Computed values

r2SCAN gives tetragonal TlCaF5 (P4/mmm) an average volume per atom of 12.1 Å3/atom. r²SCAN+U gives triclinic Sr2CoRhO6 (P-1) a net spin moment of 0.03 Bohr magnetons per atom. r2SCAN predicts that tetragonal HfCu2Ga5 (I4/mmm) has a volumetric mass density of 9.05 g/cm³, an energy above the convex hull of competing phases of 73 meV per atom, a crystal binding energy relative to isolated atoms of 3.73 eV/atom and a D(EF) of 0.26 per eV per atom. HSE06+D3 predicts that trigonal Th2IrCl2 (P-3m1) has a theoretical band gap Eg of 0.00 eV. r2SCAN predicts that hexagonal Cr2Be3Si (P6_3/mmc) has a K0 of 112 GPa. PBE gives orthorhombic BaLaDyMgS5 (Cmc2_1) an average volume per atom of 24.6 Å3/atom. r²SCAN+U predicts that monoclinic CaYV2O6 (P2_1) has an E_form of -3.13 eV/atom. r2SCAN gives monoclinic Yb2Ta3Ge4 (P2_1/c) a volumetric mass density of 11.83 g/cm³, an energy above the convex hull of competing phases of -25 meV per atom, a crystal binding energy relative to isolated atoms of 5.43 eV/atom and a D(EF) of 0.69 per eV per atom.